binary-encounter-Bethe (BEB) theory on G0W0 levels//ωB97X-D3(BJ) gives gaseous FeCl2(CO)2 (name: dicarbonyldichloroiron) (remark: not checked against measurements) a total electron-impact ionization cross section at 10 eV of 0.0190 Å², a total electron-impact ionization cross section at 12 eV of 0.481 Å², a total electron-impact ionization cross section at 15 eV of 2.25 Å², a total electron-impact ionization cross section at 20 eV of 5.18 Å², a total electron-impact ionization cross section at 30 eV of 10.0 Å² and a total electron-impact ionization cross section at 50 eV of 14.4 Å².
binary-encounter-Bethe (BEB) theory on G0W0 levels//ωB97X-D3(BJ) predicts that gaseous InCl2(dmp) (name: dichloro(3-dimethylaminopropyl)indium) (remark: not checked against measurements) has a total electron-impact ionization cross section at 10 eV of 0.0656 Å², a total electron-impact ionization cross section at 12 eV of 1.09 Å², a total electron-impact ionization cross section at 15 eV of 4.18 Å², a total electron-impact ionization cross section at 20 eV of 10.2 Å², a total electron-impact ionization cross section at 30 eV of 18.9 Å² and a total electron-impact ionization cross section at 50 eV of 26.1 Å².
binary-encounter-Bethe (BEB) theory on G0W0 levels//ωB97X-D3(BJ) gives gaseous RuF(CO) (name: carbonylfluororuthenium) (remark: not checked against measurements) a total electron-impact ionization cross section at 10 eV of 0.0784 Å², a total electron-impact ionization cross section at 12 eV of 0.482 Å², a total electron-impact ionization cross section at 15 eV of 1.50 Å², a total electron-impact ionization cross section at 20 eV of 3.44 Å², a total electron-impact ionization cross section at 30 eV of 6.37 Å² and a total electron-impact ionization cross section at 50 eV of 8.99 Å².
binary-encounter-Bethe (BEB) theory on G0W0 levels//ωB97X-D3(BJ) gives gaseous B(OH)2 (name: dihydroxoboron) (remark: not checked against measurements) a total electron-impact ionization cross section at 10 eV of 0.125 Å², a total electron-impact ionization cross section at 12 eV of 0.302 Å², a total electron-impact ionization cross section at 15 eV of 0.657 Å², a total electron-impact ionization cross section at 20 eV of 1.72 Å², a total electron-impact ionization cross section at 30 eV of 3.47 Å² and a total electron-impact ionization cross section at 50 eV of 5.13 Å².
binary-encounter-Bethe (BEB) theory on G0W0 levels//ωB97X-D3(BJ) gives gaseous Re(OH)4 (name: tetrahydroxorhenium) (remark: not checked against measurements) a total electron-impact ionization cross section at 10 eV of 0.275 Å², a total electron-impact ionization cross section at 12 eV of 0.727 Å², a total electron-impact ionization cross section at 15 eV of 2.14 Å², a total electron-impact ionization cross section at 20 eV of 4.95 Å², a total electron-impact ionization cross section at 30 eV of 9.03 Å² and a total electron-impact ionization cross section at 50 eV of 12.7 Å².
binary-encounter-Bethe (BEB) theory on G0W0 levels//ωB97X-D3(BJ) gives gaseous RhMe(CO)4 (name: tetracarbonyl(methyl)rhodium) (remark: not checked against measurements) a total electron-impact ionization cross section at 10 eV of 0.300 Å², a total electron-impact ionization cross section at 12 eV of 1.21 Å², a total electron-impact ionization cross section at 15 eV of 2.73 Å², a total electron-impact ionization cross section at 20 eV of 6.57 Å², a total electron-impact ionization cross section at 30 eV of 13.2 Å² and a total electron-impact ionization cross section at 50 eV of 19.1 Å².
binary-encounter-Bethe (BEB) theory on Hartree-Fock orbitals with an ωB97M-V threshold predicts that gaseous Ti(CH2Ph)Cl3 (name: (benzyl)trichlorotitanium) (remark: not checked against measurements) has a total electron-impact ionization cross section at 10 eV of 0.327 Å², a total electron-impact ionization cross section at 12 eV of 1.01 Å², a total electron-impact ionization cross section at 15 eV of 3.29 Å², a total electron-impact ionization cross section at 20 eV of 9.16 Å², a total electron-impact ionization cross section at 30 eV of 17.5 Å² and a total electron-impact ionization cross section at 50 eV of 24.6 Å².
binary-encounter-Bethe (BEB) theory on G0W0 levels//ωB97X-D3(BJ) predicts that gaseous Mg(tBu)Cl (name: (tert-butyl)chloromagnesium) (remark: not checked against measurements) has a total electron-impact ionization cross section at 10 eV of 0.289 Å², a total electron-impact ionization cross section at 12 eV of 0.905 Å², a total electron-impact ionization cross section at 15 eV of 3.22 Å², a total electron-impact ionization cross section at 20 eV of 7.71 Å², a total electron-impact ionization cross section at 30 eV of 13.6 Å² and a total electron-impact ionization cross section at 50 eV of 17.9 Å².
binary-encounter-Bethe (BEB) theory on G0W0 levels//ωB97X-D3(BJ) gives gaseous MeCp (name: methylcyclopentadienyl radical) (remark: not checked against measurements) a total electron-impact ionization cross section at 10 eV of 0.533 Å², a total electron-impact ionization cross section at 12 eV of 1.15 Å², a total electron-impact ionization cross section at 15 eV of 2.66 Å², a total electron-impact ionization cross section at 20 eV of 5.89 Å², a total electron-impact ionization cross section at 30 eV of 10.6 Å² and a total electron-impact ionization cross section at 50 eV of 14.4 Å².
binary-encounter-Bethe (BEB) theory on G0W0 levels//ωB97X-D3(BJ) predicts that gaseous IrHCl (name: chlorohydridoiridium) (remark: not checked against measurements) has a total electron-impact ionization cross section at 10 eV of 0.222 Å², a total electron-impact ionization cross section at 12 eV of 1.00 Å², a total electron-impact ionization cross section at 15 eV of 2.81 Å², a total electron-impact ionization cross section at 20 eV of 5.54 Å², a total electron-impact ionization cross section at 30 eV of 8.78 Å² and a total electron-impact ionization cross section at 50 eV of 11.0 Å².
binary-encounter-Bethe (BEB) theory on G0W0 levels//ωB97X-D3(BJ) predicts that gaseous Ru(OAc)2 (name: bis(acetato)ruthenium) (remark: not checked against measurements) has a total electron-impact ionization cross section at 10 eV of 0.291 Å², a total electron-impact ionization cross section at 12 eV of 1.05 Å², a total electron-impact ionization cross section at 15 eV of 3.02 Å², a total electron-impact ionization cross section at 20 eV of 7.38 Å², a total electron-impact ionization cross section at 30 eV of 14.0 Å² and a total electron-impact ionization cross section at 50 eV of 20.0 Å².
binary-encounter-Bethe (BEB) theory on G0W0 levels//ωB97X-D3(BJ) gives gaseous SnMe3(NHtBu) (name: (tert-butylamido)trimethyltin) (remark: not checked against measurements) a total electron-impact ionization cross section at 10 eV of 0.309 Å², a total electron-impact ionization cross section at 12 eV of 1.30 Å², a total electron-impact ionization cross section at 15 eV of 4.22 Å², a total electron-impact ionization cross section at 20 eV of 11.0 Å², a total electron-impact ionization cross section at 30 eV of 20.4 Å² and a total electron-impact ionization cross section at 50 eV of 27.5 Å².
binary-encounter-Bethe (BEB) theory on G0W0 levels//ωB97X-D3(BJ) predicts that gaseous Ru(allyl)2(CO)2 (name: bis(allyl)dicarbonylruthenium) (remark: not checked against measurements) has a total electron-impact ionization cross section at 10 eV of 0.795 Å², a total electron-impact ionization cross section at 12 eV of 2.29 Å², a total electron-impact ionization cross section at 15 eV of 5.05 Å², a total electron-impact ionization cross section at 20 eV of 11.0 Å², a total electron-impact ionization cross section at 30 eV of 20.0 Å² and a total electron-impact ionization cross section at 50 eV of 27.2 Å².
binary-encounter-Bethe (BEB) theory on G0W0 levels//ωB97X-D3(BJ) predicts that gaseous MgEt(OH) (name: ethyl(hydroxo)magnesium) (remark: not checked against measurements) has a total electron-impact ionization cross section at 10 eV of 0.165 Å², a total electron-impact ionization cross section at 12 eV of 0.734 Å², a total electron-impact ionization cross section at 15 eV of 2.19 Å², a total electron-impact ionization cross section at 20 eV of 4.84 Å², a total electron-impact ionization cross section at 30 eV of 8.36 Å² and a total electron-impact ionization cross section at 50 eV of 11.0 Å².